DFT results

According to SevenNet-l3i5 (machine-learned potential), TaNbO5 in Amm2 (remark: doubtful: the cell and its end members may not have kept one structure) has a ΔH$_{mix}$ relative to Ta$_{2}$O$_{5}$ (Cmmm) and Nb$_{2}$O$_{5}$ (Cmmm) of -1.344 meV/atom.